First-principles data

1. α-cristobalite SiO2(101) with 4.9 single silanols per nm², band of the antisymmetric deformation of CH3 bonded to O (6 modes per cell) at the reacting site before the step O-Hf(OMe)3* + H2S → O-Hf(OMe)2(SH)* + MeOH (earlier: Hf(OMe)4 monomer binds at O-H and loses OMe as MeOH), 1.6 nm² cell: r2SCAN+rVV10 (remark: not checked against measurements) absolute IR intensity A per cell (E-field perpendicular to the surface) 9.4 km/mol
2. clean amorphous HfO2 after replacing O with 2 Cl at 7.5 nm⁻², recoil ejection of HfCl3 from the surface, 1.19 nm² cell, 0 K, one simulation of a 4.456 eV kick along the outward normal to the whole HfCl3 unit, which is anchored by 3 Hf-Cl bonds and whose Hf sits 1.39 Å below the top atom: r2SCAN molecular dynamics (remark: a learned potential made the glass) potential energy gained by the system at time 32.04 fs 0.34 eV, potential energy gained by the system at time 62.04 fs 0.66 eV, potential energy gained by the system at time 95.04 fs 0.99 eV, potential energy gained by the system at time 134.04 fs 1.25 eV, potential energy gained by the system at time 173.04 fs 1.42 eV, potential energy gained by the system at time 218.04 fs 1.51 eV